{"formula": "NbTiS4", "sg": "P-1", "xc": "vdW-DF", "computed bandgap energy [eV]": 0.00}
{"formula": "Ir3Au", "sg": "R-3m", "case": "+2% biaxial strain in the (0001) plane, other dimensions held", "xc": "DFT-PBEsol", "computed bandgap energy [eV]": 0.00}
{"formula": "Li3SiF7", "sg": "Cm", "xc": "GW (G0W0 from r2SCAN)", "computed bandgap energy [eV]": 12.21}
{"formula": "Ti2ZrS4Se2", "sg": "P3m1", "case": "on the lattice of Hf2ZrS4Se2", "xc": "DFT (LDA)", "remark": "doubtful: the gap is so narrow that the bands may be crossed or inverted", "computed bandgap energy [eV]": 0.04}
{"formula": "ordered GaP0.8Sb0.2", "sg": "R3m", "case": "at 6 GPa", "xc": "evGW0@r2SCAN", "remark": "doubtful", "computed bandgap energy [eV]": 0.79}
{"formula": "Sr4PbSe5", "sg": "I4/m", "xc": "DFT-HSE06", "computed bandgap energy [eV]": 2.73}
{"formula": "Ti2Sn3S7Se3", "sg": "P3m1", "case": "-0.75% uniaxial strain along [11-20]", "xc": "HSE06+D3(BJ)", "computed bandgap energy [eV]": 0.63}
{"formula": "ordered PbS0.25Se0.5Te0.25", "sg": "P4/mmm", "case": "+1% biaxial strain in the (001) plane, other dimensions held", "xc": "ωB97X", "computed bandgap energy [eV]": 4.33}